With r²SCAN, we obtain for an O atom (bonded to 3 In and 1 Zn; 3.18 Å from the defect) at an O vacancy (charge 0; the missing O was bonded to 2 In and 2 Zn; nearest metals Zn at 1.4 Å, Zn at 1.5 Å, In at 2.4 Å, In at 2.6 Å and Zn at 3.6 Å) in a-In–Ga–Zn–O with cation ratio In:Ga:Zn = 3:1:1 (remark: such values missed their lab check; a learned potential made the glass) a C_Q (e²qQ/h) of ¹⁷O of -2.29 MHz and an electric-field-gradient (EFG) asymmetry η of 0.58. With r²SCAN, we obtain for an O atom (bonded to 1 In and 3 Zn; 2.99 Å from the defect) at an O vacancy (charge 0; the missing O was bonded to 1 In and 3 Zn; nearest metals Zn at 1.3 Å, Zn at 1.5 Å, Zn at 2.1 Å, In at 2.6 Å and In at 3.4 Å) in amorphous In-Zn-O with In:Zn = 1:5 (remark: such values missed their lab check; a learned potential made the glass; includes a lasting rearrangement of the glass) a C_Q (e²qQ/h) of ¹⁷O of 2.22 MHz and an electric-field-gradient (EFG) asymmetry η of 0.78. Calculations on an O atom (bonded to 2 In and 1 Ga at 1.85 to 2.10 Å) in a-In–Ga–Zn–O with cation ratio In:Ga:Zn = 3:2:1 (undefected host, quenched structure no. 4) with HSE06 on r²SCAN geometries (remark: such values missed their lab check; a learned potential made the glass) yield a C_Q (e²qQ/h) of ¹⁷O of 6.13 MHz. Calculations on an O atom (bonded to 1 In, 2 Ga and 1 Zn; 3.84 Å from the defect) at an O vacancy with one H 2.5 Å away (charge +1; as H on metal; the missing O was bonded to 3 Ga; the metals nearest to the vacant site are Ga at 1.8 Å, Ga at 2.2 Å, Ga at 2.3 Å, Zn at 2.8 Å and Ga at 3.1 Å) in a-In–Ga–Zn–O with cation ratio In:Ga:Zn = 1:4:1 with r²SCAN (remark: such values missed their lab check; a learned potential made the glass) yield a C_Q (e²qQ/h) of ¹⁷O of -2.43 MHz and an electric-field-gradient (EFG) asymmetry η of 0.61.